Calculated properties

formula & case & method & remark & barrier height measured from the adsorbed state [eV] & saddle-point energy relative to the isolated reactants [eV] \\
\hline
amorphous SiO2 with 4.1 F per nm² & reaction RuO4 → RuO4 (which only trades O with the surface, and is left with no bond to it), 1.45 nm² cell & r2SCAN+rVV10 & this method missed its lab check on barriers; one patch of a glass that a learned potential made; the slab has a lower form & 2.33 & 1.81 \\